First-principles data

We ran r2SCAN on V6Cr5Al (space group Immm, no. 71) (remark: metallic, and in good metals electrons carry most of the heat) and found that its Pugh's ratio B/G is 2.13, its longitudinal wave velocity is 5.69 km/s, its S-wave velocity VS is 3.06 km/s, its average speed of sound is 3.41 km/s, its ΘD is 433 K and its κL,min is 1.2 W/(m·K). When KIn5S8 (space group C2/m) is calculated with r2SCAN, the Pugh's ratio B/G is 2.30, the longitudinal wave velocity is 3.99 km/s, the S-wave velocity VS is 2.09 km/s, the average speed of sound is 2.34 km/s, the ΘD is 242 K and the κL,min is 0.55 W/(m·K). When ZrCuIn (space group P63mc, no. 186) is calculated with r2SCAN (remark: metallic, and in good metals electrons carry most of the heat), the Pugh's ratio B/G is 1.67, the longitudinal wave velocity is 4.97 km/s, the S-wave velocity VS is 2.87 km/s, the average speed of sound is 3.19 km/s, the ΘD is 355 K and the κL,min is 0.84 W/(m·K). We ran r2SCAN on HfTiGe4 (space group Amm2) (remark: metallic, and in good metals electrons carry most of the heat) and found that its Pugh's ratio B/G is 1.53, its longitudinal wave velocity is 5.11 km/s, its S-wave velocity VS is 3.02 km/s, its average speed of sound is 3.35 km/s, its ΘD is 388 K and its κL,min is 0.94 W/(m·K). When Sc6Ge2SbSe3 (space group C2/m, no. 12) is calculated with r2SCAN (remark: metallic, and in good metals electrons carry most of the heat), the Pugh's ratio B/G is 1.53, the longitudinal wave velocity is 5.44 km/s, the S-wave velocity VS is 3.22 km/s, the average speed of sound is 3.56 km/s, the ΘD is 381 K and the κL,min is 0.85 W/(m·K). We ran r2SCAN on Ba2NiPdIn4 (space group Amm2) (remark: metallic, and in good metals electrons carry most of the heat) and found that its Pugh's ratio B/G is 1.99, its longitudinal wave velocity is 3.31 km/s, its S-wave velocity VS is 1.82 km/s, its average speed of sound is 2.03 km/s, its ΘD is 202 K and its κL,min is 0.43 W/(m·K). We ran r2SCAN on Zr3Mn2Cu (space group P4/mmm, no. 123) (remark: metallic, and in good metals electrons carry most of the heat) and found that its Pugh's ratio B/G is 2.42, its longitudinal wave velocity is 4.62 km/s, its S-wave velocity VS is 2.38 km/s, its average speed of sound is 2.67 km/s, its ΘD is 300 K and its κL,min is 0.75 W/(m·K). We ran r2SCAN on LiUN2 (space group I41/amd, no. 141) and found that its Pugh's ratio B/G is 2.35, its longitudinal wave velocity is 5.47 km/s, its S-wave velocity VS is 2.85 km/s, its average speed of sound is 3.19 km/s, its ΘD is 400 K and its κL,min is 1.1 W/(m·K). We ran r2SCAN on YbRh6As4 (space group P-6m2, no. 187) (remark: metallic, and in good metals electrons carry most of the heat) and found that its Pugh's ratio B/G is 3.05, its longitudinal wave velocity is 5.07 km/s, its S-wave velocity VS is 2.42 km/s, its average speed of sound is 2.72 km/s, its ΘD is 325 K and its κL,min is 0.89 W/(m·K). We ran r²SCAN+rVV10 on AsN2Se2 (space group C2/m, no. 12) (remark: metallic, and in good metals electrons carry most of the heat) and found that its Pugh's ratio B/G is 2.13, its longitudinal wave velocity is 2.82 km/s, its S-wave velocity VS is 1.52 km/s, its average speed of sound is 1.69 km/s, its ΘD is 179 K and its κL,min is 0.41 W/(m·K). We ran r2SCAN on Ta8Mo (space group I4/mmm) (remark: metallic, and in good metals electrons carry most of the heat) and found that its Pugh's ratio B/G is 2.97, its longitudinal wave velocity is 4.36 km/s, its S-wave velocity VS is 2.10 km/s, its average speed of sound is 2.36 km/s, its ΘD is 269 K and its κL,min is 0.70 W/(m·K). When CaMg2Ga (space group Cmcm, no. 63) is calculated with r2SCAN (remark: metallic, and in good metals electrons carry most of the heat), the Pugh's ratio B/G is 1.40, the longitudinal wave velocity is 5.36 km/s, the S-wave velocity VS is 3.24 km/s, the average speed of sound is 3.58 km/s, the ΘD is 369 K and the κL,min is 0.79 W/(m·K).